DFT results

We ran MS-PBEl on Yb₅Si₃ (space group P6₃/mcm) (remark: 4f levels left out) and found that its theoretical bandgap is 0.0 eV.
We ran HISS on the InGaAs₂(100) surface (space group P4̄m2) (6.2 Å thick layer) (remark: doubtful: it includes the strain energy of another functional's geometry) and found that its surface energy γ is 0.7 J m⁻².